Compound	Symmetry	Method	Result
NbMnRuZn	No. 216	r2SCAN meta-GGA	stiffness matrix element C11 201 GPa; stiffness matrix element C12 153 GPa; stiffness matrix element C44 107 GPa
La2YBi2	No. 127	r2SCAN+rVV10	stiffness matrix element C11 93.9 GPa; stiffness matrix element C12 34.2 GPa; stiffness matrix element C13 35.4 GPa; stiffness matrix element C33 86.2 GPa; stiffness matrix element C44 41.9 GPa; stiffness matrix element C66 36.3 GPa
ZrTa3	No. 65	r2SCAN meta-GGA	stiffness matrix element C11 211 GPa; stiffness matrix element C12 133 GPa; stiffness matrix element C13 144 GPa; stiffness matrix element C22 231 GPa; stiffness matrix element C23 110 GPa; stiffness matrix element C33 231 GPa
HfZr3N	No. 8	r2SCAN meta-GGA	stiffness matrix element C11 239 GPa; stiffness matrix element C12 92.4 GPa; stiffness matrix element C13 57.6 GPa; stiffness matrix element C22 207 GPa; stiffness matrix element C23 100 GPa; stiffness matrix element C33 199 GPa